According to DFT (PBEsol), La-doped wurtzite AlN with La on 16.7% of cation sites ((0001) film, biaxial strain ε = +1%, one quasi-random cation arrangement in an Al₄₀La₈N₄₈ cell) (remark: not checked against measurements) has a lattice constant a of 3.283 Å and a lattice constant c of 5.148 Å.
According to r2SCAN+rVV10, the reaction O-H* + (O)2Hf(NMe2)2* → (O)3Hf(NMe2)* + HNMe2 (later ligand exchange; following O-H* + Hf(NMe2)4 → O-Hf(NMe2)3* + HNMe2 and then O-H* + O-Hf(NMe2)3* → (O)2Hf(NMe2)2* + HNMe2; the grafted Hf is bonded to four O of the surface) on hydroxylated monoclinic HfO₂(-111) with 2.3 terminal and 2.3 bridging OH/nm² (cell cross-section 1.31 nm² parallel to the surface) has a zero-point correction to the activation barrier (from the start of the path) of -0.10 eV.
According to r2SCAN+rVV10, a 3-atom In cluster on α-cristobalite SiO2(101) with 4.9 single silanols per nm² (unreacted with the surface) (remark: this method missed its lab check; may include a change of the surface itself) has an energy of the heaped or upright form less the flat-lying form of 0.07 eV.
At the PBEsol ΔSCF on r2SCAN+rVV10 geometries level, a C atom (bonded to 3 H and In; one of 3 alike) of intact adsorbed InMe3 on β-Si₃N₄(0001) surface with 6.0 NH₂ and 6.0 NH groups per nm² (adsorbed at a surface density of 0.67 × 10¹⁴ per cm²) (remark: not checked against measurements) shows a core-level C 1s binding-energy shift (relative to C bonded to 3 H and In in gaseous InMe3) of -2.20 eV.
According to ωB97M-V//ωB97X-D3(BJ), the gas-phase TaI₅ + AlCl₃ ligand-exchange product complex before dissociation into TaClI₄ and AlCl₂I (calculated as a singlet) (remark: not checked against measurements) has an enthalpy at 298 K relative to the separated reactants of -98.2 kJ/mol.
According to PBE0-D3(BJ)//ωB97X-D3(BJ), the gas-phase dissociative electron attachment e⁻ + MoOCl(NEtMe) → MoOCl + NEtMe⁻ (remark: not checked against measurements; a ground state's spin is unsure) has a thermochemical threshold energy at 0 K of 2.80 eV.
According to ωB97M(2)//PBE0-D3(BJ), the gas-phase reaction SnMe2(OH)2 → SnMe2(OH) + OH (remark: not checked against measurements) has a bond dissociation enthalpy at 298 K of 403.9 kJ/mol.
At the DFT (r2SCAN) level, a F–F defect pair (F_O–Fᵢ) in monoclinic ZrO₂ (q = 0, 3-fold coordinated O site, host O–Zr bond lengths 2.05–2.16 Å) (remark: such values missed their lab check) shows an initial-state O 1s binding-energy shift from the perfect crystal (one atom 2.5 Å from the defect's centre) of 0.19 eV, an initial-state O 1s binding-energy shift from the perfect crystal (one atom 2.8 Å from the defect's centre, the 3rd highest in value of 3 sorts there) of -0.15 eV, an initial-state O 1s binding-energy shift from the perfect crystal (one atom 2.8 Å from the defect's centre, the 2nd highest in value of 3 sorts there) of 0.01 eV, an initial-state O 1s binding-energy shift from the perfect crystal (one atom 2.8 Å from the defect's centre, the highest in value of 3 sorts there) of 0.18 eV, an initial-state O 1s binding-energy shift from the perfect crystal (one atom 2.9 Å from the defect's centre) of -0.05 eV and an initial-state O 1s binding-energy shift from the perfect crystal (one atom 3.1 Å from the defect's centre) of -0.11 eV.